{"compound": "4H-SiC", "space_group": "P63mc, #186", "system": "tungsten dopant on a silicon site, polytype 4H, cubic (k) Si site, charge state +2, direction-averaged, carrier scattering of phonons omitted", "method": "PBEsol (partly with r²SCAN force constants) + T-matrix and Boltzmann transport", "remark": "the same calculation in r2SCAN missed its lab check on dopants that give free carriers; the defect's scattering is probably a little low; rough, as it's largely extrapolated to long waves; from a small supercell, whose images affect the defect strongly", "phononic thermal conductivity at 300 K with 1 × 10²¹ defects per cubic centimetre [W m-1 K-1]": 34.3}